crystal, case, functional, remark, result
gas-phase ion-pair formation e⁻ + BH2Ph → BH2⁺ + Ph⁻ + e⁻, -, B2GP-PLYP-D3(BJ)//ωB97X-D3(BJ), not checked against measurements, thermochemical threshold energy at 0 K 12.27 eV
amorphous InGaZnO4 with a low mass density of 5.53 g cm⁻³, "In atom (bonded to 5 O; 3.94 Å from the defect) at interstitial H (charge +1; as a hydroxyl; nearest metals Ga at 2.4 Å, Ga at 2.6 Å, Zn at 2.6 Å, Zn at 2.9 Å and Ga at 3.0 Å)", r²SCAN, "such values missed their lab check, which had only other elements; a learned potential made the glass", quadrupole coupling C_Q of ¹¹⁵In 221 MHz; field-gradient asymmetry η 0.53